Simulation summary

At the DFT-r2SCAN level, cubic CeO2 [Fm-3m] (fluorite-type structure, in shear on (001) along [110], other stresses relaxed) (remark: past the first instability in r2SCAN) shows a d_min(Ce–O) at peak stress (neighbor pairs of the unstrained lattice) of 2.14 Å, a longest Ce-O distance at maximum stress among pairs that are neighbours in the undeformed lattice of 2.77 Å, a shortest O–O bond length at peak stress among bonds present in the unstrained crystal of 2.74 Å and a longest O–O bond length at peak stress (bonds as defined in the unstrained crystal) of 3.05 Å.